Computed values

transition-state theory with Eckart tunneling on ωB97M-V//ωB97X-D3(BJ) predicts that the gas-phase reaction RhF5I + HI → RhF4I2 + HF (remark: this method missed its lab check on rates; in ωB97M-V at 300 °C it's limited by collisions, so only an upper bound; spin-contaminated; a ground state's spin is unsure; needs a change of spin, so may be far slower; a far lower saddle may exist; overstated, as the saddle lies below the reactants; a path in another spin may be far faster) has a base-10 logarithm of the bimolecular rate constant in cm³/(molecule·s) at 100 °C for the quartet pathway in the high-pressure limit of -9.6, a base-10 logarithm of the bimolecular rate constant in cm³/(molecule·s) at 200 °C for the quartet pathway in the high-pressure limit of -9.6, a base-10 logarithm of the bimolecular rate constant in cm³/(molecule·s) at 300 °C for the quartet pathway in the high-pressure limit of -9.5 and a base-10 logarithm of the bimolecular rate constant in cm³/(molecule·s) at 400 °C for the quartet pathway in the high-pressure limit of -9.5.
transition-state theory with Eckart tunneling on ωB97M-V//ωB97X-D3(BJ) predicts that the gas-phase protolysis SiH3F + H2 → SiH4 + HF (remark: this method missed its lab check on rates) has a log₁₀ of the second-order rate constant (cm³ molecule⁻¹ s⁻¹) in the infinite-pressure limit at 100 °C of -45.0, a log₁₀ of the second-order rate constant (cm³ molecule⁻¹ s⁻¹) in the infinite-pressure limit at 200 °C of -37.9, a log₁₀ of the second-order rate constant (cm³ molecule⁻¹ s⁻¹) in the infinite-pressure limit at 300 °C of -33.3 and a log₁₀ of the second-order rate constant (cm³ molecule⁻¹ s⁻¹) in the infinite-pressure limit at 400 °C of -30.0.
transition-state theory with Eckart tunneling on PBE0-D3(BJ)//ωB97X-D3(BJ) predicts that the gas-phase abstraction Ru(CH3)Cp(CO)2 + O → Ru(CH2)Cp(CO)2 + OH (remark: not checked against measurements; one step's saddle wasn't found in DFT) has a log₁₀ of the second-order rate constant (cm³ molecule⁻¹ s⁻¹) in the infinite-pressure limit at 100 °C of -9.6, a log₁₀ of the second-order rate constant (cm³ molecule⁻¹ s⁻¹) in the infinite-pressure limit at 200 °C of -10.0, a log₁₀ of the second-order rate constant (cm³ molecule⁻¹ s⁻¹) in the infinite-pressure limit at 300 °C of -10.3 and a log₁₀ of the second-order rate constant (cm³ molecule⁻¹ s⁻¹) in the infinite-pressure limit at 400 °C of -10.5.
transition-state theory with Eckart tunneling on PBE0-D3(BJ)//ωB97X-D3(BJ) (ωB97X-V for some structures) gives the gas-phase ligand-exchange reaction MoF5 + SiH(CH3)3 → MoHF4 + SiF(CH3)3 (remark: not checked against measurements) a log₁₀ of the second-order rate constant (cm³ molecule⁻¹ s⁻¹) in the infinite-pressure limit at 100 °C of -16.9, a log₁₀ of the second-order rate constant (cm³ molecule⁻¹ s⁻¹) in the infinite-pressure limit at 200 °C of -16.6, a log₁₀ of the second-order rate constant (cm³ molecule⁻¹ s⁻¹) in the infinite-pressure limit at 300 °C of -16.3 and a log₁₀ of the second-order rate constant (cm³ molecule⁻¹ s⁻¹) in the infinite-pressure limit at 400 °C of -16.1.